At the DFT (PBEsol) level, Au2Sn3In (P-6m2, No. 187) shows a V/N of 23.6 Å³/atom. According to DFT (PBEsol), CdPb3Sn2Se4Te2 (C2) (remark: doubtful: it relaxed to a cell whose proportions differ from the given one's by over 8%) has a V/N of 28.4 Å³/atom.